| compound | space group | system | theory | remark | result |
|---|---|---|---|---|---|
| NbW5Mo2 | C2/m | neutral Nb-on-W antisite (next to 2 Nb and 6 W), 24-atom cell | GAM | - | D(E) averaged from about 0.4 eV below to about 0.4 eV above EF 0.413 states/eV per atom |
| Al2CuNiPt2 | R3m | neutral Cu vacancy, 24-atom cell | PBEsol | - | D(E) averaged from about 0.4 eV below to about 0.4 eV above EF 0.588 states/eV per atom |
| Zn11PdLa | P-1 | Hg-on-Zn substitution (next to 1 Pd and 9 Zn), 1 in 22 | vdW-DF | - | D(E) averaged from about 0.4 eV below to about 0.4 eV above EF 0.332 states/eV per atom |
| rock-salt GaTe | Fm-3m | Si substituting for Ga, 1 in 27 | PBEsol | doubtful | D(E) averaged from about 0.4 eV below to about 0.4 eV above EF 0.461 states/eV per atom |
| CuPd | R-3m | neutral Cu vacancy, 32-atom cell | PBEsol | - | D(E) averaged from about 0.4 eV below to about 0.4 eV above EF 0.622 states/eV per atom |
| NiCoMo2 | P4/mmm | - | PBEsol | - | D(E) averaged from about 0.4 eV below to about 0.4 eV above EF 0.938 states/eV per atom; largest single-site spin moment (m_max) 0.000 Bohr magnetons |
| Nb2Mn3Pt | R-3m | Ag substituting for Pt, 1 in 4 | PBEsol | - | D(E) averaged from about 0.4 eV below to about 0.4 eV above EF 1.120 states/eV per atom |
| Cu2ZnSnO4 | Pmm2 | Al substituting for Zn, 1 in 4 | r2SCAN | - | D(E) averaged from about 0.4 eV below to about 0.4 eV above EF 0.133 states/eV per atom; spin polarization around the Fermi energy -55.52 %; net magnetic moment of the simulation cell (spin only) 3.003 Bohr magnetons; largest single-site spin moment (m_max) 0.628 Bohr magnetons |